Calculated properties

[r²SCAN] eta-carbide-type Ti3Cu3O, neutral copper vacancy, Wyckoff position 16c at (0, 0, 0), Cu-rich limit: formation energy before relaxation = 1.76 eV, ΔM_tot = 0.1 μ_B